Calculated properties

r2SCAN run on a-GaZnO (Ga:Zn = 1:5), Zn atom (bonded to 4 O at 1.94 to 2.10 Å), non-defective cell, melt-quench realization 7 (remark: such values missed their lab check; a learned potential made the glass; the sign means little, as η is near 1) finished: ⁶⁷Zn quadrupole coupling constant (C_Q) = 25.7 MHz, asymmetry parameter η of the electric field gradient tensor = 0.98
r2SCAN+rVV10//rev-vdW-DF2 run on RuCp2 adsorbed on Al-terminated RuAl(100) precovered with 2.5 (Cp) per nm², 1.61 nm² cell (remark: the same calculation in rev-vdW-DF2 missed its lab check on clean surfaces) finished: Ead (negative = bound) = -0.71 eV, shift in adsorption energy vs. the clean surface (positive if weaker) = -0.12 eV
r2SCAN on HSE06 geometries run on m-hafnia, defect pair of substitutional Sc on the Hf site and an O vacancy, charge +2, spin 1/2, on the O site with 3 Hf at a mean 2.08 Å, about C1 symmetry, nucleus: Hf with 7 O at 2.03 to 2.23 Å, 2.19 Å from the atom with the most spin finished: net unpaired spin inside the atomic Voronoi polyhedron = -0.009 electrons
detailed balance with unit sticking on RPBE//rev-vdW-DF2 run on CF2C(OH)CHC(CF3)OH on Al/Cu-terminated η2-CuAl(001) (axis setting b < c < a) (remark: the same calculation in rev-vdW-DF2 missed its lab check on binding energies) finished: log10 of the desorption rate constant in s⁻¹ at 200 °C = 11.3, log10 of the desorption rate constant in s⁻¹ at 300 °C = 12.8, log10 of the desorption rate constant in s⁻¹ at 400 °C = 13.9
DD-PBE0 on HSE06 geometries run on 3C-silicon carbide, defect pair of substitutional Al on the Si site and substitutional Al on the Si site, 3C polytype, charge -1, spin 1/2, about C2v symmetry, nucleus: Si with 4 C at 1.87 to 1.90 Å, 4.78 Å from the atom with the most spin, mean of 2 alike (remark: the isotropic part lacks core polarization) finished: isotropic ²⁹Si hyperfine parameter A_iso = 3.31 MHz, ²⁹Si anisotropic HFCC A_aniso (A∥ = A_iso + 2A_aniso) = -1.93 MHz
PBE0-D3(BJ)//ωB97X-D3(BJ) (ωB97X-V for some structures) run on the gas-phase oxidative addition Ru(cymene) + HBr → RuH(cymene)Br, cymene: p-cymene (remark: the same calculation in ωB97M-V missed its lab check on activation energies; spin-contaminated) finished: activation enthalpy at 298 K relative to the separated reactants on the singlet surface = -25.3 kJ/mol
RPBE//r2SCAN+rVV10 run on (0001) surface of fluorinated α-Al2O3, 10.2 F atoms/nm², reaction Al* + 3 F* + 3 NH3(g) → Al vacancy + Al(NH2)3(g) + 3 HF(g) at a top Al atom (originally bonded to 3 F and 3 O), on a reconstructed surface, cell area 1.37 nm² (remark: r2SCAN+rVV10 missed its lab check on which materials etch; the surface has many rebuilt forms, and lower ones may exist) finished: overall reaction energy per atom removed = 5.79 eV
r2SCAN+rVV10//rev-vdW-DF2 run on reaction Ni(CH2CHCH2)(Cp)* → Ni(CH2CHCH)(Cp)* + H* on Ni/Si-terminated NiSi(111) precovered with 7.8 Ni per nm², supercell area of 1.16 nm² (remark: the same calculation in rev-vdW-DF2 missed its lab check on clean surfaces' barriers; the barrier may be far too high, as the path may not begin at the reactant's lowest pose) finished: transition-state energy referenced to the vapour-phase reactant = -3.18 eV
r2SCAN+rVV10 run on (101)-oriented alpha-cristobalite SiO2 with 4.9 Q3 Si-OH surface sites per nm², band of the symmetric C-H stretch of CH3 bonded to C (2 modes per cell) at the reacting site after the step O-SiMe3* + AlMe2(OiPr) → O-AlMe(OiPr)* + SiMe4 (earlier: SiMe3(NMe2) binds at O-H and loses NMe2 as HNMe2), 1.6 nm² surface cell (remark: such values missed their lab check in r2SCAN+rVV10; the product may have lower forms) finished: intensity-weighted average harmonic wavenumber = 3014 cm-1, Morse-estimated fundamental ν01 = 2887 cm-1, harmonic wavenumber with deuterium substituted for hydrogen = 2165 cm-1
r2SCAN run on gallium arsenide, defect pair of substitutional Mg on the Ga site and substitutional N on the As site, most favourable atomic arrangement for each defect charge finished: lowest principal value of the defect elastic dipole, q = -1, Fermi energy at the valence-band maximum (expansion positive) = -11.6 eV, intermediate principal value of the force dipole tensor (elastic dipole, positive for dilation of the crystal) in the -1 charge state, EF at the valence band top = -11.6 eV, largest principal value of the elastic dipole tensor in charge state -1 with the Fermi level at the VBM (positive for lattice expansion) = -8.9 eV
r2SCAN run on a-GaZnO (Ga:Zn = 5:1), Zn atom (neighbours O at 1.95, 1.96 and 1.97 Å; H at 1.70 Å; nearest metal Ga at 2.96 Å; 1.7 Å from the defect) at interstitial H (charge -1; as H on metal; nearest metals Zn at 1.7 Å, Ga at 1.7 Å, Ga at 2.6 Å, Ga at 2.6 Å and Ga at 3.3 Å) (remark: not checked against measurements; a learned potential made the glass; usually not the lowest form at this charge; without the cell's charged background, about 0.2 eV higher per unit of positive charge; with the core hole its sign may differ) finished: initial-state Zn 1s core-level binding energy shift relative to the Zn average in the defect-free film = 0.39 eV, Zn 1s binding energy shift without final-state effects, relative to the same atom in the absence of the defect = 0.23 eV
r2SCAN+rVV10 on r2SCAN geometries run on ruthenium [P6_3/mmc, No. 194], decohesion at a (0001) layer of tantalum atoms substituting for ruthenium, Ta coverage 5.26 atoms nm⁻² or 1 per 3 primitive 1×1 cells, no net cell charge, cleavage through a 2.13 Å interlayer gap (remark: the same calculation in r2SCAN missed its lab check) finished: change in relaxed work of separation per Ta atom (bulk-to-surface segregation energy, negative if embrittling) = -0.31 eV, relative change in relaxed work of separation with respect to the pure crystal = -4.0 %
rev-vdW-DF2 run on H2O on CH2CHCH2-precovered Ir(111) (2.9 CH2CHCH2/nm²), supercell area of 1.03 nm² (remark: this method missed its lab check on clean surfaces; it binds differently on the clean surface) finished: shift in adsorption energy vs. the clean surface (positive if weaker) = 0.17 eV
ωB97M-V//r2SCAN+rVV10 run on HfF4(-111) surface, reaction Hf* + F* + Sn(acac)2(g) → Hf(acac)* + SnF(acac)(g) at a top Hf atom (originally bonded to 6 F), 1.78 nm² supercell (remark: not checked against measurements) finished: ΔE_uptake of the ligand = -1.10 eV
RPBE//rev-vdW-DF2 run on SiH4* → SiH3* + H* on Ru/Si-terminated CsCl-type RuSi(110) with 8.2 Cl/nm² preadsorbed, supercell area of 0.97 nm² (remark: the surface itself rearranges; the layer has a lower arrangement that the search missed; the layer rearranges into a higher form than its reference, and a lower one may exist; the search may have missed a lower arrangement of the layer; the reactant is unbound in this method, so this means little) finished: forward activation barrier from the adsorbed reactant = 0.41 eV
binary-encounter-Bethe (BEB) theory on G0W0 levels//ωB97X-D3(BJ) run on gaseous TaOBr, name: bromooxotantalum (remark: not checked against measurements; a ground state's spin is unsure) finished: σ_max (total electron-impact ionization) = 11.1 Å², electron energy at the ionization cross section maximum = 67 eV
BEEF-vdW on rescaled rev-vdW-DF2 geometries run on S in place of one Co atom 3.8 Å below the Co/Si-terminated CoSi2(110) surface (remark: the same calculation in rev-vdW-DF2 missed its lab check on pure metals) finished: substitution energy with S referenced to gas-phase H2S minus H2 and Co to ferromagnetic bulk Co = 2.19 eV
r2SCAN run on Ti2N [P42/mnm], interstitial B, another low site, B takes a site of N and pushes that atom out, B next to 6 Ti and 1 N, host N displaced off the lattice sites, 0.18 Å from the nearest ideal N site (remark: rough, from a coarse k-mesh) finished: trace of the relaxation volume tensor = 7.4 Å³
r2SCAN on HSE06 geometries run on rutile germania, defect pair of substitutional F on the O site and an O vacancy, spin-1/2 center with charge 0 and roughly C_2v symmetry finished: net spin magnetization summed over all F sites = 0.03 electrons, net spin magnetization summed over all Ge sites = 0.57 electrons, net spin magnetization summed over all O sites = 0.40 electrons
DD-PBE0 on r2SCAN geometries run on an extra W atom in amorphous Zr2Al2O7, Fermi level at mid-gap (remark: not checked against measurements; a learned potential made the glass) finished: stable charge state q = 5 e
PBEsol run on layer-ordered wurtzite AlN with dopants filling adjoining basal planes in succession (Mg on 12.5% and Zr on 12.5% of all cation sites), zero stress, Al36Mg6Zr6N48 supercell, homogeneous polarization switching via the layered hexagonal phase (remark: the same calculation in r2SCAN+rVV10 missed its lab check; real films switch at far lower fields) finished: forward-switching intrinsic Ec, from the steepest gradient of the energy–polarization path = 21.7 MV/cm, intrinsic coercive field for backward switching, from the steepest slope of the energy path = 21.7 MV/cm
r2SCAN run on BAs (F-43m) with C replacing 1.56% of the As atoms (5.7×10²⁰ cm⁻³), host at its undoped r2SCAN lattice constants, with an ordered array of neutral impurities (remark: not checked against measurements) finished: SOC-induced change in E_VBM − EF (undoped host, rigid-band approximation, same hole concentration) = 0.062 eV
r2SCAN run on a-InZnO (In:Zn = 1:2), O atom (bonded to 2 In and 2 Zn; 3.92 Å from the defect) at interstitial H (charge -1; as H on metal; nearest metals Zn at 1.7 Å, Zn at 1.8 Å, In at 2.9 Å, Zn at 3.0 Å and Zn at 3.2 Å) (remark: not checked against measurements; a learned potential made the glass; usually not the lowest form at this charge; without the cell's charged background, about 0.2 eV higher per unit of positive charge; with the core hole its sign may differ) finished: initial-state O 1s core-level binding energy shift relative to the O average in the defect-free film = -0.17 eV, O 1s binding energy shift without final-state effects, relative to the same atom in the absence of the defect = -0.14 eV
HSE06 on r2SCAN geometries run on In-Ga-Zn oxide (amorphous, 2:3:1 metal atomic ratio), O atom (bonded to 1 In and 2 Ga; 3.55 Å from the defect) at an O vacancy (charge 0; the missing O was bonded to 1 In and 2 Ga; nearest metals Ga at 1.6 Å, In at 1.7 Å, Ga at 2.2 Å, Zn at 2.9 Å and In at 3.1 Å) (remark: such values missed their lab check; a learned potential made the glass) finished: ¹⁷O quadrupole coupling constant (C_Q) = 5.57 MHz